{"formula": "the reaction RuHCl(CO)3* + H* → RuCl(CO)3* + H2* on Al-terminated RuAl(100)", "xc": "rev-vdW-DF2", "remark": "this method missed its lab check", "activation barrier from the separately adsorbed reactants [eV]": 1.09}